compound & symmetry & case & method & remark & result \\
\hline
Zn3Sc2Os & P4/mmm & on the lattice of Mg3Sc2Os & HSE06 & without LO-TO splitting & highest phonon wavenumber at q = 0 (without LO–TO splitting) 282 1/cm \\
triclinic Ru₄Al₃In₉ & #1 & +2.4% equibiaxial strain in (001), other strain components zero & r²SCAN & - & mean nearest-neighbour (NN) spacing 2.648 Å; min. In–1NN distance 2.639 Å; largest In–ligand distance in the first coordination shell 3.354 Å \\